First-principles data

Pt3NaO4 (No. 223) (r2SCAN structure) was studied in r2SCAN, where its mean Fermi velocity equals 7.94 ×10⁵ m/s.